Computed values

VFePt2 [Pmmn] by r2SCAN => elastic stiffness constant C11 378 GPa, elastic stiffness constant C12 91.6 GPa, elastic stiffness constant C13 151 GPa, elastic stiffness constant C22 439 GPa, elastic stiffness constant C23 105 GPa, elastic stiffness constant C33 361 GPa
CaLa2Co [R-3m] by r2SCAN => elastic stiffness constant C11 43.7 GPa, elastic stiffness constant C12 20.8 GPa, elastic stiffness constant C13 11.5 GPa, elastic stiffness constant C33 34.9 GPa, elastic stiffness constant C44 5.2 GPa, elastic stiffness constant C14 2.8 GPa
Sc2Mg3Ag4 [P-3m1] by r2SCAN => elastic stiffness constant C11 127 GPa, elastic stiffness constant C12 55.7 GPa, elastic stiffness constant C13 38.6 GPa, elastic stiffness constant C33 132 GPa, elastic stiffness constant C44 23.3 GPa, elastic stiffness constant C14 20.0 GPa
Zn4OS3 [P-43m] by r2SCAN => elastic stiffness constant C11 121 GPa, elastic stiffness constant C12 76.1 GPa, elastic stiffness constant C44 50.7 GPa
SrCu3Si [P4/nmm] by r2SCAN => elastic stiffness constant C11 98.1 GPa, elastic stiffness constant C12 71.6 GPa, elastic stiffness constant C13 70.5 GPa, elastic stiffness constant C33 119 GPa, elastic stiffness constant C44 43.5 GPa, elastic stiffness constant C66 53.6 GPa
Co10Ge3O16 [R-3m] by r2SCAN+U => elastic stiffness constant C11 293 GPa, elastic stiffness constant C12 132 GPa, elastic stiffness constant C13 125 GPa, elastic stiffness constant C33 291 GPa, elastic stiffness constant C44 74.1 GPa, elastic stiffness constant C14 -5.3 GPa
C6H8CdN10S2 [P2_1/c] by r2SCAN+rVV10 => elastic stiffness constant C11 38.2 GPa, elastic stiffness constant C12 14.0 GPa, elastic stiffness constant C13 17.5 GPa, elastic stiffness constant C22 39.1 GPa, elastic stiffness constant C23 9.8 GPa, elastic stiffness constant C33 19.9 GPa
SrCa3Rh [P-1] by r2SCAN => elastic stiffness constant C24 -2.6 GPa, elastic stiffness constant C25 -3.7 GPa, elastic stiffness constant C26 1.5 GPa, elastic stiffness constant C34 1.9 GPa, elastic stiffness constant C35 -4.2 GPa, elastic stiffness constant C36 -2.8 GPa